Crystal  System  Theory  Remark  Cation layer 7–8 spacing (numbering from the +P face) [Å]
substrate-free ZrO2 film with a thickness of 8 cation layers, cut parallel to the (101) plane of the polar Pca21 crystal  polar axis c, with 1 × (F⁻ added on the positive face and H⁺ added on the negative face) per 37 Å² cell  r2SCAN+rVV10  not checked against measurements  1.639